Simulation summary

Experiment gives unstrained AlAs (F-43m) a bulk modulus of 77.2 GPa. We ran GGA-PBEsol on zinc-blende AlAs in F-43m (+4.5% uniaxial strain along [001]) and found that its bulk elastic modulus is 67 GPa.
We ran SCAN on BaS3 in P-42_1m and found that its CBM effective mass is 0.66 m0.